Calculated properties

Crystal & Case & Theory & Remark & Result \\
\hline
Rh(CH2CCH2)(CO)2 adsorbate on Si-terminated RhSi(011) with the MnP structure (lattice axes b < a < c) & - & rev-vdW-DF2 & - & smallest bond length between Rh of the adsorbate and Si of the surface 2.43 Å; shortest adsorbate-surface Rh-Rh bond length 2.76 Å; smallest bond length between C of the adsorbate and Si of the surface 1.91 Å; smallest bond length between C of the adsorbate and Rh of the surface 2.10 Å; maximum Rh-C bond length within the adsorbate 2.19 Å; maximum C-C bond length within the adsorbate 1.54 Å \\
gas-phase reaction CrO2(OEt)2 → CrO2(OEt) + OEt & - & a collision-limit estimate on CCSD(T)//PBE0-D3(BJ) & not checked against measurements & upper-limit estimate of log10(k_∞ / s⁻¹) at T = 200 °C -13.8; upper-limit estimate of log10(k_∞ / s⁻¹) at T = 300 °C -7.7; upper-limit estimate of log10(k_∞ / s⁻¹) at T = 400 °C -3.5 \\
Si-O bond breaking by HF(aq) plus H3O⁺(aq) in SiO2 modeled as a Si(OH)3-OSiH3 cluster & reactants plus 3 explicit H2O, preformed etchant complex conc. 1 M, associative mechanism & DLPNO-CCSD(T)/CBS//B3LYP-D4 plus ωB97M-V/SMD solvation & this method missed its lab check & Gibbs free energy change from the separated reactants to the product complex at 25 °C 9.5 kJ/mol \\
Si dangling bond with three Si back-bonds in the near-interface region of Si(001) covered by Si2N2O & 1.0 Å into the Si from interface 2, total charge 0, reaction: Si-H + H′2 → Si-H′ + HH′ & DFT-r2SCAN & one path at one site in one model; only H's modes are counted; the same calculation in HSE06 missed its lab check & vibrational zero-point term in the forward activation barrier for ¹H -0.017 eV; zero-point correction to the forward migration or reaction barrier for ²H -0.012 eV; ΔE_ZPE,rev (H) -0.018 eV; zero-point energy correction to the reverse barrier for deuterium -0.013 eV; reaction-energy shift from zero-point motion for ¹H 0.002 eV; difference in zero-point energy between products and reactants, with deuterium 0.001 eV \\
clean GaN(10-10) surface & reaction Zn (adatom) + Ga (top layer) → Zn (top layer) + Ga (adatom) (an adatom's exchange into the top layer), A = 1.32 nm² per surface cell & transition-state theory on RPBE//r²SCAN+rVV10 & not checked against measurements & log10(k/s⁻¹) at 700 °C 6.6; log10(k/s⁻¹) at 900 °C 7.7; log10(k/s⁻¹) at 1100 °C 8.4 \\
4H-SiC & (v_C + Ge_Si) complex, 4H polytype, charge +1, spin 1/2, on the hexagonal site of Si and the quasi-cubic site of C, about Cs symmetry, nucleus: Si with 4 C at 1.87 to 1.88 Å, 3.07 Å from the atom with the most spin & PBEsol on HSE06 geometries & the isotropic part lacks core polarization & isotropic part of the ²⁹Si hyperfine tensor -12.3 MHz; ²⁹Si anisotropic HFCC A_aniso (A∥ = A_iso + 2A_aniso) -1.41 MHz \\
non-crystalline In–Ga–Zn oxide with [In]:[Ga]:[Zn] = 3:1:2 & In atom (bonded to 6 O; 3.28 Å from the defect) at an O vacancy (charge +2; the missing O was bonded to 2 In and 1 Ga; nearest metals In at 2.2 Å, In at 2.5 Å, Ga at 3.0 Å, Ga at 3.1 Å and In at 3.3 Å) & HSE06 on r²SCAN geometries & such values missed their lab check, which had only other elements; a learned potential made the glass; includes a lasting rearrangement of the glass & ¹¹⁵In NQCC (C_Q) 265 MHz \\
bare Ru(0001) surface & reaction HfCl4 → HfCl3* + Cl* at a full inhibitor layer of acetic acid (bound by AcOH → C2H3O2* + ½ H2; 7.6 per nm²), A = 1.57 nm² per cell & r²SCAN+rVV10 & the inhibitors move aside, over an unknown barrier & d_TS(Hf–Cl), reacting atoms 3.26 Å; d_TS(Cl–Ru), reacting atoms 2.47 Å \\